Simulation summary

pristine RuAl (110) facet, surface Ru atom (bonded to 6 Al and 4 Ru, and to Cl of the adsorbate; level with the adsorbate-free surface's top heavy atom; one of 2 alike) beside intact adsorbed MoO2Cl2, areal coverage of 1.00 per square nanometer
functional: PBEsol ΔSCF on r2SCAN+rVV10 geometries
remark: its lab check passed, but had no case like this; partly dissociated, with a bond stretched by over 18%; at best metastable, as a reacted form is lower
ruthenium 3d5/2 core-electron binding energy shift (ΔCEBE) from the same level in the substrate: -0.08 eV